Computed values

[HSE06] wurtzite AlN, Si_{Al}-Y_{Al} complex, charge 0, spin 1/2, about C1 symmetry, nucleus: Al with 4 N at 1.88 to 1.90 Å, 5.28 Å from the atom with the most spin (remark: the isotropic part lacks core polarization): isotropic ²⁷Al hyperfine coupling a = 25.9 MHz, axial ²⁷Al hyperfine coupling b (A∥ = a + 2b) = 1.01 MHz
[harmonic transition-state theory on r2SCAN+rVV10//rev-vdW-DF2] ring ligand loss from adsorbed Mo(cyclo[CCHCHCHCHCH]) to give Mo* and cyclo[CCHCHCHCHCH]* on the Si termination of Mo5Si3(110) (remark: the same calculation in rev-vdW-DF2 missed its lab check on barriers; DFT didn't follow the whole path; the saddle is mainly another motion than the bond's breaking): log10 of the forward rate constant in s⁻¹ (200 °C) = -13.2, log10 of the forward rate constant in s⁻¹ (300 °C) = -8.5, log10 of the forward rate constant in s⁻¹ (400 °C) = -5.2, log10 of the backward rate constant in s⁻¹ (300 °C, per site at unit coverages) = 3.9
[HSE06 on r2SCAN geometries] bulk AlP (F-43m) in which Si substitutes for 6.25% of the P (N_Si = 1.5×10²¹ cm⁻³), non-SOC calculation, ordered array of neutral impurities, host at its undoped r2SCAN lattice constants (remark: not checked against measurements; its carriers are neither clearly free nor bound): shift of the conduction band edge on doping (aligned at the host's cores) = 0.053 eV, spectral weight kept by the conduction band edge = 99 %, share of the conduction band edge on Si = 2.2 %
[DD-PBE0 on r2SCAN geometries] silver interstitial in amorphous GeSe, lowest-energy site per supercell, averaged over supercells (remark: not checked against measurements; a learned potential made the glass; a charge between them is left out, as it didn't stay on the guest): transition level above valence band (+1/-1) = 0.63 eV
[r2SCAN+rVV10] α-cristobalite SiO2(101) surface with 4.9 single silanol groups per nm², band of the rock of CH3 bonded to N (mixed with the antisymmetric deformation of CH3 bonded to N; the highest in wavenumber of 3 such; one mode per cell) at the reacting site before the step O-Hf(C5H5)(NMe2)(OH)* + H2O → O-Hf(C5H5)(OH)2* + HNMe2 (earlier: HfCp(NMe2)3 binds at O-H and loses NMe2 as HNMe2, then H2O replaces the grafted group's NMe2 with OH, releasing HNMe2), cell area 1.6 nm² (remark: such values missed their lab check in r2SCAN+rVV10): harmonic wavenumber = 1274 cm-1
[r2SCAN+rVV10//rev-vdW-DF2] HCOOH* → HCOO* + H* on Mo(110) precovered with 4.5 N(CH3)2/nm², surface cell area 1.12 nm² (remark: not checked against measurements; the layer rearranges into a higher form than its reference, and a lower one may exist; an adsorbed state may be short-lived): reaction energy (each species adsorbed separately) = -1.39 eV
[harmonic transition-state theory on RPBE//rev-vdW-DF2] reaction HI* → H* + I* on Rh(111) precovered with 1.3 hfac per nm², 1.57 nm² cell, hfac: hexafluoroacetylacetonate (remark: any barrier to entering the layer is left out; the saddle is mainly another motion than the bond's breaking): log10 of the reaction probability per collision from the gas (300 °C, if the layer doesn't block it) = -1.8
[r2SCAN] a-In–Ga–Zn–O with cation ratio In:Ga:Zn = 5:1:3, Zn atom (bonded to 4 O; 3.43 Å from the defect) at an O vacancy holding two H (charge 0; as two H on metals; the missing O was bonded to 2 In, 1 Ga and 1 Zn; nearest metals Zn at 2.1 Å, Ga at 2.1 Å, In at 2.2 Å, In at 2.3 Å and In at 3.4 Å) (remark: such values missed their lab check; a learned potential made the glass): quadrupole coupling C_Q of ⁶⁷Zn = -27.8 MHz, field-gradient asymmetry η = 0.48
[rev-vdW-DF2] Ru(0001) with a (2×2) O adlayer at quarter-monolayer coverage in hcp hollows, band of the Ru-O stretch of O bonded to three Ru and Ti (the lower in wavenumber of 2 such; 2 modes per cell) at the reacting site after the step Ti(NMe2)4 → Ti(NMe2)3* + NMe2*, cell area 1.0 nm² (remark: not checked against measurements; the product may have lower forms): infrared intensity (per cell, field normal to the surface) = 0.2 km/mol
[ωB97M-V//ωB97X-D3(BJ)] protonolysis reaction ZrCl4(g) + PH3(g) → Zr(PH2)Cl3(g) + HCl(g) (remark: this method missed its lab check on activation energies): activation enthalpy at 298 K (from separated reactants, singlet path) = 148.8 kJ/mol
[r2SCAN+rVV10] t-ZrO2:Y (P42/nmc) with 12.5% Y on the cation sublattice and 3.12% charge-compensating V_O on the O sublattice, -2% biaxial strain relative to the polar phase's (111) plane, lowest-energy orientation for this phase, one Zr28Y4O62 SQS cell (remark: this method missed its lab check): energy relative to the antipolar Pbca film = -47.3 meV per formula unit
[HSE06] rock-salt MgO, substitutional vanadium on the Mg site, lowest-energy configuration for each charge state (remark: the supercell may bias an open shell's anisotropy; not checked against measurements): transition level above the valence band top at a hydrostatic volume change of -1.5% (+2/+1) = 1.788 eV, transition level above the valence band top at a hydrostatic volume change of +1.5% (+2/+1) = 1.832 eV, transition level above the valence band top at -2% biaxial strain in the (001) plane in the most favourable orientation (+2/+1) = 1.726 eV, transition level above the valence band top at +2% biaxial strain in the (001) plane in the most favourable orientation (+2/+1) = 1.851 eV, transition level above the valence band top at -1% strain under uniaxial stress along [110] in the most favourable orientation (+2/+1) = 1.770 eV, transition level above the valence band top at +1% strain under uniaxial stress along [110] in the most favourable orientation (+2/+1) = 1.779 eV
[rev-vdW-DF2] Mo_2 on bare La2O3(0001) (hexagonal phase), lowest total energy among the structures sampled, no cluster-surface reaction (remark: the same calculation in r2SCAN+rVV10 missed its lab check): binding energy per atom against isolated adatoms (positive if bound) = 2.21 eV, energy to detach one atom as an isolated adatom = 4.41 eV, energy per atom relative to the bulk metal = 3.38 eV, binding energy per atom against free atoms (positive if bound) = 3.38 eV
[r2SCAN ΔSCF] monoclinic HfO2 [P21/c, monoclinic], Ta_{Hf}-Y_{Hf} complex, charge 0, atom: Ta with 7 O at 1.91 to 2.21 Å, part of the defect (remark: such values missed their lab check, which had only other elements; the frozen core may make Ta's shifts 10 to 20% too large): core-level Ta 4f binding-energy shift (relative to Ta on Hf's site at charge +1) = -0.29 eV, initial-state part of the Ta 4f shift (relative to Ta on Hf's site at charge +1) = -0.31 eV, final-state (screening) part of the Ta 4f shift (relative to Ta on Hf's site at charge +1) = 0.02 eV
[LAK on r2SCAN geometries] amorphous Ga-Zn oxide (Ga:Zn = 1:2), O atom (bonded to 1 Ga and 3 Zn; 2.90 Å from the defect) at interstitial H (charge -1; as H on metal; nearest metals Ga at 1.6 Å, Zn at 1.7 Å, Zn at 2.8 Å, Ga at 3.1 Å and Zn at 3.4 Å) (remark: such values missed their lab check; a learned potential made the glass; usually not the lowest form at this charge; includes a lasting rearrangement of the glass): quadrupole coupling C_Q of ¹⁷O = -2.31 MHz
[rev-vdW-DF2 on r2SCAN+rVV10 geometries] vitreous GeO2, reaction Ge-O + NH3 → Ge-NH2 + H-O of one molecule with one Ge-O bond, one typical bond, r = 1.76 Å, attacked Ge (O at 1.76, 1.76, 1.76 and 1.77 Å), leaving O (2 Ge, 126° to the bond) (remark: barely checked against measurements; a learned potential made the glass; probably about 0.2 eV too low, to judge by coupled cluster on molecules; the highest of 2 saddles; includes a lasting rearrangement of the glass; a higher saddle may lie on the way): transition-state energy (relative to the free gas and the empty glass) = 0.72 eV
[HSE06 on r2SCAN geometries] a-In–Ga–Zn–O with cation ratio In:Ga:Zn = 1:3:2, Ga atom (with a share of the trapped electrons; neighbours O at 1.92, 1.93 and 1.94 Å; nearest metal Zn at 2.56 Å; 1.55 Å from the defect) at an O vacancy (charge 0; the missing O was bonded to 2 Ga and 2 Zn; nearest metals Zn at 1.5 Å, Ga at 1.5 Å, Zn at 2.3 Å, Ga at 2.3 Å and Ga at 3.5 Å) (remark: such values missed their lab check; a learned potential made the glass): quadrupole coupling C_Q of ⁷¹Ga = -17.9 MHz, field-gradient asymmetry η = 0.77
[DD-PBE0 on HSE06 geometries] 4H-SiC, Pt_{Si} defect, 4H polytype, charge -2, spin 1, on the hexagonal site of Si, about C3v symmetry, nucleus: Si with 4 C at 1.80 to 1.90 Å, 3.1 Å from the atom with the most spin, mean of 3 alike (remark: the ground state is unsure; the isotropic part lacks core polarization): isotropic ²⁹Si hyperfine coupling a = -11.3 MHz, axial ²⁹Si hyperfine coupling b (A∥ = a + 2b) = -0.64 MHz
[LAK with a full core hole on r2SCAN geometries] amorphous indium-zinc oxide (1:5 In:Zn), O atom (neighbours Zn at 1.96 Å (which has 4 O), Zn at 1.96 Å (4 O), Zn at 2.00 Å (4 O), Zn at 2.08 Å (5 O)), quenched sample no. 5, free of defects, convolved with a 1 eV broadening function, energies calibrated on the observed peak of ZnO (remark: such values missed their lab check; a learned potential made the glass): onset of the O K-edge absorption (where the cross-section reaches 0.25 Mb) = 532.11 eV, centroid of the O K-edge absorption (over 528 to 548 eV) = 538.42 eV, peak energy of the O K-edge absorption (1st of 2 peaks) = 535.2 eV, peak energy of the O K-edge absorption (2nd of 2 peaks) = 543.2 eV
[r2SCAN] a-In–Ga–Zn–O with cation ratio In:Ga:Zn = 1:4:1, In atom (with a share of the trapped electrons; neighbours O at 2.12, 2.14 and 2.15 Å; nearest metal Ga at 2.72 Å; 3.57 Å from the defect) at interstitial H (charge -1; as a hydroxyl; nearest metals Ga at 2.5 Å, Ga at 2.5 Å, Ga at 2.7 Å, Ga at 2.9 Å and Zn at 2.9 Å) (remark: such values missed their lab check, which had only other elements; a learned potential made the glass; metals trap two of the electrons, and in HSE06 such forms are almost never as stable as charge +1; includes a lasting rearrangement of the glass): quadrupole coupling C_Q of ¹¹⁵In = -322 MHz, field-gradient asymmetry η = 0.35
[ωB97M-V/SMD//B3LYP-D4] the first transition state in the aqueous cleavage of the Si-O bond of Si(CH2Cl)(CH3)2-OSiH3 (a cluster model of a silylated oxide or low-k film) by HF, 3 further explicit waters, etchant at 1 mol/L, associative path; at this point: Si-F forms and 2 H transfers: Si-O Wiberg bond order (bond to the leaving group) = 0.48, intrinsic atomic orbital charge on the central Si = 1.53 e, intrinsic atomic orbital charge on the leaving O = -1.02 e, Si-F Wiberg bond order (forming bond) = 0.32
[r2SCAN ΔSCF on r2SCAN+rVV10 geometries] O-covered W(110) (0.50 ML, threefold sites, 2×1), surface W atom (bonded to O and 10 W, and to S of the adsorbate; 1.1 Å below the adsorbate-free surface's top heavy atom) beside the adsorbed product of the step H2S → SH* + H* (H2S dissociates at a bond to H), 0.88 nm⁻² coverage (remark: its lab check passed, but had no case like this; the product may have lower forms): core-level W 4f7/2 binding energy (from the Fermi level, calibrated to one measured line) = 31.58 eV, core-level W 4f7/2 binding-energy shift (relative to the substrate's own line) = 0.19 eV, initial-state part of the W 4f7/2 shift (relative to the substrate's own line) = 0.32 eV, final-state (screening) part of the W 4f7/2 shift (relative to the substrate's own line) = -0.13 eV
[PW6B95-D3(BJ)//ωB97X-D3(BJ)] an intermediate of the gas-phase insertion SiHCl3 + GeH2 → GeH3SiCl3, singlet, with both the old and the new bonds, off the path (remark: not checked against measurements): enthalpy at 298 K relative to the separated reactants = -54.5 kJ/mol
[r2SCAN-D4//ωB97X-D3(BJ)] gas-phase dissociative ionization e⁻ + FeCpEt(CO)2 → FeCp(CO)2 + C2H5⁺ + 2 e⁻ (remark: not checked against measurements): thermochemical threshold energy at 0 K = 9.90 eV